DFT results

PdAl4Si (space group P4/mmm) was studied in r2SCAN+rVV10, where its electronic density of states near the Fermi level (within about 0.2 eV) equals 0.294 states/eV per atom. Within LDA, HfVAl6 (space group P4/mmm) is found to have an electronic density of states near the Fermi level (within about 0.2 eV) of 0.284 states/eV per atom. Ca2Ge4AsP3 (space group Pm) ([010]–[001] shear strain: +6.75%) was studied in r2SCAN+rVV10+SOC, where its electronic density of states near the Fermi level (within about 0.2 eV) equals 0.068 states/eV per atom, its energy difference ΔE with respect to the unstrained lattice equals 20.45 meV atom⁻¹ and its shear stress equals 4.651 GPa. Sc3ZrAs2 (space group P-4m2) (lattice fixed to that of Sc3ZrSb2) was studied in PBEsol, where its electronic density of states near the Fermi level (within about 0.2 eV) equals 0.880 states/eV per atom, its polarization-averaged intraband plasma energy equals 2.699 eV, its ab-plane unscreened plasma frequency equals 3.105 eV, its c-axis unscreened plasma energy equals 1.606 eV, its direction-averaged resistivity scaling figure of merit (ρ0λ) equals 19.68 10⁻¹⁶ Ω m² and its product of resistivity and electron mean free path in the ab plane equals 15.20 10⁻¹⁶ Ω m². Within HSE06, In2S (space group Cmcm) is found to have an electronic density of states near the Fermi level (within about 0.2 eV) of 0.150 states/eV per atom. Within r2SCAN, BaPdZnAl (space group R3m) is found to have an electronic density of states near the Fermi level (within about 0.2 eV) of 0.642 states/eV per atom, a Fermi velocity averaged over the Fermi surface of 5.242 10⁵ m/s, a polarization-averaged intraband plasma energy of 4.951 eV, an ab-plane unscreened plasma frequency of 5.883 eV, a c-axis unscreened plasma energy of 2.082 eV and a direction-averaged resistivity scaling figure of merit (ρ0λ) of 13.73 10⁻¹⁶ Ω m². Within PBEsol, CaAlF6 (space group Fm-3m) is found to have an electronic density of states near the Fermi level (within about 0.2 eV) of 1.377 states/eV per atom. Within r2SCAN+rVV10, Bi2Ga2STe5 (space group R3m) is found to have an electronic density of states near the Fermi level (within about 0.2 eV) of 0.133 states/eV per atom.